{"formula": "NH adsorbed on Si-terminated Mo3Si(110)", "xc": "rev-vdW-DF2", "shortest interfacial N–Si bond, adsorbate N to surface Si [Å]": 1.76, "shortest interfacial N–Mo bond, adsorbate N to surface Mo [Å]": 2.15, "nitrogen–hydrogen bond length in the adsorbate [Å]": 1.02}
{"formula": "amorphous SiO2 film surface with an areal OH density of 4.1/nm²", "case": "reaction O-H* + Ru(acac)3 → O-Ru(acac)2* + Hacac (Ru(acac)3 = tris(acetylacetonato)ruthenium) at a full inhibitor layer of (dimethylamino)trimethylsilane (bound by SiMe3(NMe2) + H* → SiC3H9* + C2H7N; 2.8 per nm²), less one molecule per cell,, supercell area 1.45 nm², p_gas = 10 Pa", "xc": "transition-state theory on r²SCAN+rVV10", "remark": "not checked against measurements; from a constrained structure, not a true saddle; one patch of a glass that a learned potential made; the slab has a lower form; the top may be a constrained point on the way into the layer; with estimated vibrations", "lg(k_rev/s⁻¹), T = 250 °C": 4.9, "log10 of the reaction probability per impingement at T = 250 °C": -18.6}
{"formula": "gaseous benzenethiol (PhSH)", "case": "S atom (bonded to H and C), isolated molecule", "xc": "RPBE ΔSCF on r²SCAN+rVV10 geometries", "S 2p3/2 XPS binding energy on the vacuum scale with single-line experimental calibration [eV]": 169.35, "XPS chemical shift of S 2p3/2 vs. S bonded to 2 H in H2S(g) [eV]": -0.85}
{"formula": "Br substitutional at the S site of freestanding single-layer GaS", "xc": "dielectric-dependent range-separated hybrid r²SCAN", "remark": "such values missed their lab check", "trap level Et − Ev (+1/0) [eV]": 2.70, "trap depth Ec − Et (+1/0) [eV]": 1.59, "charge-state transition energy E(+1/0) on the absolute vacuum scale [eV]": -4.63, "trap level Et − Ev (0/−1) [eV]": 3.03, "trap depth Ec − Et (0/−1) [eV]": 1.27, "charge-state transition energy E(0/-1) on the absolute vacuum scale [eV]": -4.31}
{"formula": "HF adsorbed on bare amorphous InGaZnO4", "case": "coverage 0.86 per nm², reacted: split into F (on In and Zn) and H (on O), 1 F-H bond opened", "xc": "RPBE-D3//r²SCAN+rVV10", "remark": "not checked against measurements; one small patch, and a learned potential made the glass; other products may be lower", "adsorption energy of the reacted state relative to the gas-phase molecule (negative if exothermic) [eV]": -1.14}
{"formula": "bare Pt(111) surface", "case": "one impact of a neutral 14.3 eV Xe atom, incidence angle 45° from the surface normal, impact parameters 1.53 and 1.54 Å to two top-layer Pt atoms, slab at 0 K", "xc": "r²SCAN molecular dynamics", "remark": "not checked against measurements; one trajectory, not a mean", "final number of broken substrate bonds": 0.00}
{"formula": "gas-phase DEA pathway from Si3Cl8 to the fragment anion SiCl3⁻ and its neutral counterpart Si(SiCl3)Cl2", "case": "parent molecule: octachlorotrisilane", "xc": "r²SCAN-D4//ωB97X-D3(BJ)", "remark": "not checked against measurements", "thermochemical reaction threshold ΔE(0 K) [eV]": 0.23}
{"formula": "zinc-blende AlAs", "sg": "F-43m", "case": "vacancy on Al's site, charge -3, no free-carrier scattering", "xc": "HSE06 (partly with r²SCAN force constants) + T-matrix and Boltzmann transport", "remark": "the same calculation in r2SCAN missed its lab check on dopants that give free carriers; the defect's scattering is probably a little low; the change in the bonds probably reaches beyond the atoms calculated; a lower structure may have been missed; this charge state may not be the stable one", "lattice heat conductivity for 1 × 10¹⁷ defects per cubic centimetre at 300 K [W/mK]": 99.4, "kL (300 K, defect conc. 1e18 cm⁻³) [W/mK]": 93.7, "phonon contribution to the thermal conductivity at 300 K with 1 × 10¹⁹ defects per cm³ [W/mK]": 67.4, "lattice heat conductivity for 1 × 10²⁰ defects per cubic centimetre at 300 K [W/mK]": 28.5, "kL (300 K, defect conc. 1e21 cm⁻³) [W/mK]": 9.58}
{"formula": "LaF3 surface with (0001) orientation", "case": "reaction La(NMe2)* + 2 F* → La vacancy + LaF2(NMe2)(g) at a top La atom (originally bonded to 9 F), 1.33 nm^2 surface supercell", "xc": "HSE06-D3(BJ)//r²SCAN+rVV10", "remark": "not checked against measurements", "energy required for desorption of the etch product [eV]": 5.63}
{"formula": "amorphous 1:1:2 indium-gallium-zinc oxide", "case": "O atom (bonded to 1 In, 1 Ga and 1 Zn; 3.21 Å from the defect) at interstitial H (charge -1; as H on metal; nearest metals In at 1.8 Å, In at 1.9 Å, Zn at 2.2 Å, Zn at 2.9 Å and Zn at 3.2 Å)", "xc": "HSE06 on r²SCAN geometries", "remark": "such values missed their lab check; a learned potential made the glass; usually not the lowest form at this charge; includes a lasting rearrangement of the glass", "C_Q(¹⁷O) [MHz]": -3.67}
{"formula": "aqueous Ge(GeH3)(SiH3)(OH)-SiH3 + HF reaction (Ge–Si cleavage, SiGe cluster model)", "case": "1 M etchant, +3 explicit H2O, direct reaction, no adduct formed", "xc": "LC-ωPBE-D3(BJ)/SMD//B3LYP-D4", "remark": "this method missed its lab check; ωB97M-V's barriers for Ge and SiGe are far above those from measured etch rates", "Gibbs free energy of activation ΔG‡ at 25 °C for the greatest climb from the reactants or any previously reached minimum [kJ mol⁻¹]": 165.2, "log10(k_Eyring/s⁻¹) per bond at 25 °C with 1 mol/L etchant": -16.1}
{"formula": "O⁻ formation from gaseous POI2 by electron-induced ion-pair dissociation, leaving PI2⁺", "xc": "B2GP-PLYP-D3(BJ)//ωB97X-D3(BJ)", "remark": "not checked against measurements", "thermochemical reaction threshold ΔE(0 K) [eV]": 11.50}
{"formula": "reaction 5 Al(C2H5)3(g) + TaBr5(g) → Ta(s) + 5 Al(C2H5)2Br(g) + 5/2 C2H4(g) + 5/2 C2H6(g)", "xc": "CCSD(T) with measured sublimation enthalpies", "heat of reaction at 298 K (ΔH) [eV]": -2.53}
{"formula": "amorphous 1:2:1 indium-gallium-zinc oxide", "case": "O atom (bonded to 1 In and 2 Ga at 1.85 to 2.14 Å), defect-free, melt-quenched sample 1", "xc": "r²SCAN", "remark": "such values missed their lab check; a learned potential made the glass", "C_Q(¹⁷O) [MHz]": 6.15, "electric field gradient asymmetry parameter": 0.36}
{"formula": "a-InGaO (In:Ga = 3:1)", "case": "O atom (of a hydroxyl; neighbours In at 2.19 Å (which has 6 O), In at 2.29 Å (6 O), In at 2.33 Å (6 O); H at 0.992 Å; 0.99 Å from the defect) at interstitial H (charge +1; as a hydroxyl; nearest metals In at 2.7 Å, In at 2.8 Å, In at 2.8 Å, In at 3.0 Å and In at 3.0 Å), broadening of 1 eV, energy axis shifted so the ZnO peak matches experiment", "xc": "r²SCAN with half a core hole", "remark": "not checked against measurements; a learned potential made the glass; includes a lasting rearrangement of the glass", "maximum cross-section σ_max of the 1st of 2 O K-edge absorption peaks [Mb]": 0.65, "O K-edge XAS intensity at the top of peak 2 of 2 (as a cross section) [Mb]": 1.68}
{"formula": "a stack of α-In2Se3-type Ga2Se3 (fourfold side down), α-In2Se3-type Ga2Se3 (fourfold side up) and α-In2Se3-type Ga2Se3 (fourfold side up) (bottom to top) in AbBcA BaCcB CbAaC stacking", "case": "sites lettered from the bottom, anions in capitals", "xc": "LDA", "remark": "not checked against measurements; rough, as the gap is nearly or fully closed", "potential step (top vacuum minus bottom vacuum) [mV]": 896.2, "out-of-plane polarization P_2D (positive upward) [pC/m]": 7.935}